Simulation summary

crystal	symmetry	system	theory	remark	result
TaS2	R-3m	substitutional F impurity at the S site (site 1 of 2), 1 in every 16 substituted	rVV10	-	substitution energy E_sub -1.83 eV
Ba3SrFe2O9	P-3m1	-	r2SCAN	not the ground state	a-axis length 5.721 angstrom; c-axis lattice parameter 7.345 angstrom
PtNi2F8(001) surface	C2/m	4.2 Å thick layer	r2SCAN+rVV10	not the ground state	net spin moment 0.36 μB per atom
Nb2TiK3O9	P-3m1	neutral Ti-on-Nb antisite, periodic cell with 30 atoms	HSE06	-	DOS near E_F (about ±0.4 eV) 0.371 states/eV per atom
Ni4Ru(110) surface	I4/m	7.9 Å thick layer	PET-OMat-S (machine-learned potential)	-	γ_surf 2.40 J m-2
AlRuSrO6	P312	-	HSE06	-	highest spin magnetic moment among all atomic sites 0.595 Bohr magnetons
RuMoV2	P4/mmm	neutral vanadium vacancy, periodic cell with 32 atoms	vdW-DF2	-	DOS near E_F (about ±0.4 eV) 0.737 states/eV per atom
Ga2CuBa	Cmcm	-	HSE06	-	E_f -0.38 eV per atom
PtBa(11-20) surface	P63/mmc	10.0 Å thick layer	SCAN+rVV10	-	work function φ 2.38 eV
ZrHf4C2N3(110) surface	I4mm	9.1 Å thick layer	HISS	doubtful: it includes the strain energy of another functional's geometry	γ_surf 1.64 J m-2
Ta11W	Cmmm	-	EAM (force field)	-	mean atomic volume 17.8 Å^3/atom
Y2LuSc3Pd6	Immm	-	PBEsol	-	density 8.236 g cm⁻³; ⟨d_NN⟩ 2.877 angstrom; a-axis length 4.750 angstrom; b lattice parameter 6.701 angstrom; c-axis lattice parameter 14.27 angstrom; mean nearest-neighbour (NN) distance of yttrium for a coordination number of 8 2.925 angstrom
Fe13Ge3	Pm-3m	substitutional Zn impurity at the Ge site, 1 in every 6 substituted	PBEsol+DMFT	-	largest local d moment surviving at long times in the paramagnet 2.410 Bohr magnetons; max. d-shell μ_inst 2.648 Bohr magnetons
Ca2SrBaTe8	P422	-	HSE06	-	mean atomic volume 34.1 Å^3/atom
CrLiBr4	P2/m	nanosheet, 3-layer slab	r2SCAN	-	highest spin magnetic moment among all atomic sites 2.852 Bohr magnetons
GaIrZr4	P4/mcc	neutral Ga vacancy, 24-atom supercell, elemental reference states	HSE06	doubtful: it includes the strain energy of another functional's geometry	defect formation energy 2.56 eV